Relaxed structures from a DFT study of Pt on Co's site in Co (Fm-3m)

They can include metastable forms and reference structures, such as a clean host or a free molecule. Learned potentials proposed many of the starting structures, and made any amorphous part.

A periodic cell (Co107Pt, net moment 184.2 μB), relaxed in RPBE:
108
Lattice="0 -10.6665 0 -10.6665 0 0 0 0 -10.6665" pbc="T T T"
Co -7.11 -8.889 -8.895
Co -3.565 -8.889 -8.895
Pt -0.004 -8.889 -8.895
Co -8.849 -7.067 -8.895
Co -5.337 -7.11 -8.895
Co -1.825 -7.068 -8.894
Co -7.106 -5.325 -8.894
Co -3.568 -5.325 -8.894
Co -0.004 -5.328 -8.894
Co -8.892 -3.556 -8.894
Co -5.337 -3.556 -8.894
Co -1.783 -3.556 -8.894
Co -7.106 -1.787 -8.894
Co -3.568 -1.787 -8.895
Co -0.004 -1.783 -8.894
Co -8.849 -0.044 -8.895
Co -5.337 -0.001 -8.895
Co -1.825 -0.044 -8.895
Co -8.849 -8.889 -7.073
Co -5.337 -8.889 -7.116
Co -1.825 -8.889 -7.073
Co -7.107 -7.105 -7.111
Co -3.567 -7.105 -7.111
Co -0.004 -7.067 -7.073
Co -8.887 -5.326 -7.111
Co -5.337 -5.329 -7.114
Co -1.788 -5.326 -7.111
Co -7.111 -3.556 -7.114
Co -3.563 -3.556 -7.114
Co -0.004 -3.556 -7.116
Co -8.887 -1.786 -7.111
Co -5.337 -1.782 -7.114
Co -1.788 -1.786 -7.111
Co -7.107 -0.006 -7.111
Co -3.567 -0.006 -7.111
Co -0.004 -0.044 -7.073
Co -7.106 -8.889 -5.33
Co -3.568 -8.889 -5.33
Co -0.004 -8.889 -5.334
Co -8.887 -7.105 -5.331
Co -5.337 -7.108 -5.335
Co -1.787 -7.105 -5.331
Co -7.112 -5.331 -5.337
Co -3.562 -5.331 -5.337
Co -0.004 -5.325 -5.33
Co -8.889 -3.556 -5.335
Co -5.337 -3.556 -5.337
Co -1.785 -3.556 -5.335
Co -7.112 -1.78 -5.337
Co -3.562 -1.78 -5.336
Co -0.004 -1.787 -5.33
Co -8.887 -0.006 -5.331
Co -5.337 -0.003 -5.335
Co -1.787 -0.006 -5.331
Co -8.892 -8.889 -3.561
Co -5.337 -8.889 -3.561
Co -1.782 -8.889 -3.561
Co -7.111 -7.108 -3.561
Co -3.563 -7.108 -3.561
Co -0.004 -7.11 -3.561
Co -8.889 -5.329 -3.561
Co -5.337 -5.332 -3.561
Co -1.785 -5.329 -3.561
Co -7.113 -3.556 -3.561
Co -3.561 -3.556 -3.561
Co -0.004 -3.556 -3.561
Co -8.89 -1.782 -3.561
Co -5.337 -1.779 -3.561
Co -1.785 -1.782 -3.561
Co -7.111 -0.003 -3.561
Co -3.563 -0.003 -3.561
Co -0.004 -0.001 -3.561
Co -7.106 -8.889 -1.792
Co -3.568 -8.889 -1.792
Co -0.004 -8.889 -1.789
Co -8.887 -7.105 -1.791
Co -5.337 -7.108 -1.787
Co -1.788 -7.105 -1.791
Co -7.112 -5.331 -1.786
Co -3.562 -5.331 -1.786
Co -0.004 -5.325 -1.792
Co -8.889 -3.556 -1.787
Co -5.337 -3.556 -1.785
Co -1.785 -3.556 -1.787
Co -7.113 -1.78 -1.786
Co -3.562 -1.78 -1.786
Co -0.004 -1.787 -1.792
Co -8.887 -0.006 -1.791
Co -5.337 -0.003 -1.787
Co -1.788 -0.006 -1.791
Co -8.849 -8.889 -0.049
Co -5.337 -8.889 -0.007
Co -1.826 -8.889 -0.049
Co -7.107 -7.105 -0.012
Co -3.567 -7.105 -0.012
Co -0.004 -7.068 -0.049
Co -8.887 -5.326 -0.012
Co -5.337 -5.329 -0.009
Co -1.787 -5.326 -0.011
Co -7.111 -3.556 -0.009
Co -3.563 -3.556 -0.009
Co -0.004 -3.556 -0.007
Co -8.887 -1.786 -0.012
Co -5.337 -1.782 -0.009
Co -1.788 -1.786 -0.012
Co -7.107 -0.006 -0.012
Co -3.567 -0.006 -0.012
Co -0.004 -0.044 -0.05

A periodic cell (Co107Pt, net moment 181.7 μB), relaxed in RPBE:
108
Lattice="0 -10.6665 0 -10.6665 0 0 0 0 -10.6665" pbc="T T T"
Co -7.106 -8.889 -8.889
Co -3.561 -8.889 -8.889
Pt 0 -8.889 -8.889
Co -8.845 -7.067 -8.889
Co -5.333 -7.11 -8.889
Co -1.821 -7.067 -8.889
Co -7.102 -5.325 -8.889
Co -3.564 -5.325 -8.889
Co 0 -5.328 -8.889
Co -8.888 -3.555 -8.889
Co -5.333 -3.555 -8.889
Co -1.779 -3.555 -8.889
Co -7.102 -1.786 -8.889
Co -3.564 -1.786 -8.889
Co 0 -1.783 -8.889
Co -8.845 -0.044 -8.889
Co -5.333 -0.001 -8.889
Co -1.821 -0.044 -8.889
Co -8.845 -8.889 -7.067
Co -5.333 -8.889 -7.11
Co -1.821 -8.889 -7.067
Co -7.103 -7.105 -7.105
Co -3.563 -7.105 -7.105
Co 0 -7.067 -7.067
Co -8.883 -5.326 -7.105
Co -5.333 -5.329 -7.108
Co -1.784 -5.326 -7.105
Co -7.107 -3.555 -7.108
Co -3.559 -3.555 -7.108
Co 0 -3.555 -7.11
Co -8.883 -1.785 -7.105
Co -5.333 -1.782 -7.108
Co -1.784 -1.785 -7.105
Co -7.103 -0.006 -7.105
Co -3.563 -0.006 -7.105
Co 0 -0.044 -7.067
Co -7.102 -8.889 -5.325
Co -3.564 -8.889 -5.325
Co 0 -8.889 -5.328
Co -8.883 -7.105 -5.326
Co -5.333 -7.108 -5.329
Co -1.784 -7.105 -5.326
Co -7.109 -5.331 -5.331
Co -3.558 -5.331 -5.331
Co 0 -5.325 -5.325
Co -8.886 -3.555 -5.329
Co -5.333 -3.555 -5.332
Co -1.781 -3.555 -5.329
Co -7.109 -1.78 -5.331
Co -3.558 -1.78 -5.331
Co 0 -1.786 -5.325
Co -8.883 -0.006 -5.326
Co -5.333 -0.003 -5.329
Co -1.784 -0.006 -5.326
Co -8.888 -8.889 -3.555
Co -5.333 -8.889 -3.555
Co -1.779 -8.889 -3.555
Co -7.107 -7.108 -3.555
Co -3.559 -7.108 -3.555
Co 0 -7.11 -3.555
Co -8.886 -5.329 -3.555
Co -5.333 -5.332 -3.555
Co -1.781 -5.329 -3.555
Co -7.109 -3.555 -3.555
Co -3.557 -3.555 -3.555
Co 0 -3.555 -3.555
Co -8.886 -1.782 -3.555
Co -5.333 -1.779 -3.555
Co -1.781 -1.782 -3.555
Co -7.107 -0.003 -3.555
Co -3.559 -0.003 -3.555
Co 0 -0.001 -3.555
Co -7.102 -8.889 -1.786
Co -3.564 -8.889 -1.786
Co 0 -8.889 -1.783
Co -8.883 -7.105 -1.785
Co -5.333 -7.108 -1.782
Co -1.784 -7.105 -1.785
Co -7.109 -5.331 -1.78
Co -3.558 -5.331 -1.78
Co 0 -5.325 -1.786
Co -8.886 -3.555 -1.782
Co -5.333 -3.555 -1.779
Co -1.781 -3.555 -1.782
Co -7.109 -1.78 -1.78
Co -3.558 -1.78 -1.78
Co 0 -1.786 -1.786
Co -8.883 -0.006 -1.785
Co -5.333 -0.003 -1.782
Co -1.784 -0.006 -1.785
Co -8.845 -8.889 -0.044
Co -5.333 -8.889 -0.001
Co -1.821 -8.889 -0.044
Co -7.103 -7.105 -0.006
Co -3.563 -7.105 -0.006
Co 0 -7.067 -0.044
Co -8.883 -5.326 -0.006
Co -5.333 -5.329 -0.003
Co -1.784 -5.326 -0.006
Co -7.107 -3.555 -0.003
Co -3.559 -3.555 -0.003
Co 0 -3.555 -0.001
Co -8.883 -1.785 -0.006
Co -5.333 -1.782 -0.003
Co -1.784 -1.785 -0.006
Co -7.103 -0.006 -0.006
Co -3.563 -0.006 -0.006
Co 0 -0.044 -0.044

A periodic cell (Co107Pt, net moment 172.7 μB), relaxed in PBEsol:
108
Lattice="0 -10.3999 0 -10.3999 0 0 0 0 -10.3999" pbc="T T T"
Co -6.927 -8.667 -8.667
Co -3.472 -8.667 -8.667
Pt 0 -8.667 -8.667
Co -8.622 -6.889 -8.667
Co -5.2 -6.932 -8.667
Co -1.778 -6.889 -8.667
Co -6.924 -5.191 -8.667
Co -3.476 -5.191 -8.667
Co 0 -5.194 -8.667
Co -8.665 -3.467 -8.667
Co -5.2 -3.467 -8.667
Co -1.735 -3.467 -8.667
Co -6.924 -1.742 -8.667
Co -3.476 -1.742 -8.667
Co 0 -1.739 -8.667
Co -8.622 -0.044 -8.667
Co -5.2 -0.001 -8.667
Co -1.778 -0.044 -8.667
Co -8.622 -8.667 -6.889
Co -5.2 -8.667 -6.932
Co -1.778 -8.667 -6.889
Co -6.925 -6.928 -6.928
Co -3.475 -6.928 -6.928
Co 0 -6.889 -6.889
Co -8.661 -5.192 -6.928
Co -5.2 -5.196 -6.931
Co -1.739 -5.192 -6.928
Co -6.929 -3.467 -6.931
Co -3.471 -3.467 -6.931
Co 0 -3.467 -6.932
Co -8.661 -1.742 -6.928
Co -5.2 -1.738 -6.931
Co -1.739 -1.742 -6.928
Co -6.925 -0.006 -6.928
Co -3.475 -0.006 -6.928
Co 0 -0.044 -6.889
Co -6.924 -8.667 -5.191
Co -3.476 -8.667 -5.191
Co 0 -8.667 -5.194
Co -8.661 -6.928 -5.192
Co -5.2 -6.931 -5.196
Co -1.739 -6.928 -5.192
Co -6.931 -5.197 -5.197
Co -3.469 -5.197 -5.197
Co 0 -5.191 -5.191
Co -8.664 -3.467 -5.196
Co -5.2 -3.467 -5.199
Co -1.736 -3.467 -5.196
Co -6.931 -1.736 -5.197
Co -3.469 -1.736 -5.197
Co 0 -1.742 -5.191
Co -8.661 -0.006 -5.192
Co -5.2 -0.003 -5.196
Co -1.739 -0.006 -5.192
Co -8.665 -8.667 -3.467
Co -5.2 -8.667 -3.467
Co -1.735 -8.667 -3.467
Co -6.929 -6.931 -3.467
Co -3.471 -6.931 -3.467
Co 0 -6.932 -3.467
Co -8.664 -5.196 -3.467
Co -5.2 -5.199 -3.467
Co -1.736 -5.196 -3.467
Co -6.932 -3.467 -3.467
Co -3.468 -3.467 -3.467
Co 0 -3.467 -3.467
Co -8.664 -1.738 -3.467
Co -5.2 -1.734 -3.467
Co -1.736 -1.738 -3.467
Co -6.929 -0.003 -3.467
Co -3.471 -0.003 -3.467
Co 0 -0.001 -3.467
Co -6.924 -8.667 -1.742
Co -3.476 -8.667 -1.742
Co 0 -8.667 -1.739
Co -8.661 -6.928 -1.742
Co -5.2 -6.931 -1.738
Co -1.739 -6.928 -1.742
Co -6.931 -5.197 -1.736
Co -3.469 -5.197 -1.736
Co 0 -5.191 -1.742
Co -8.664 -3.467 -1.738
Co -5.2 -3.467 -1.734
Co -1.736 -3.467 -1.738
Co -6.931 -1.736 -1.736
Co -3.469 -1.736 -1.736
Co 0 -1.742 -1.742
Co -8.661 -0.006 -1.742
Co -5.2 -0.003 -1.738
Co -1.739 -0.006 -1.742
Co -8.622 -8.667 -0.044
Co -5.2 -8.667 -0.001
Co -1.778 -8.667 -0.044
Co -6.925 -6.928 -0.006
Co -3.475 -6.928 -0.006
Co 0 -6.889 -0.044
Co -8.661 -5.192 -0.006
Co -5.2 -5.196 -0.003
Co -1.739 -5.192 -0.006
Co -6.929 -3.467 -0.003
Co -3.471 -3.467 -0.003
Co 0 -3.467 -0.001
Co -8.661 -1.742 -0.006
Co -5.2 -1.738 -0.003
Co -1.739 -1.742 -0.006
Co -6.925 -0.006 -0.006
Co -3.475 -0.006 -0.006
Co 0 -0.044 -0.044
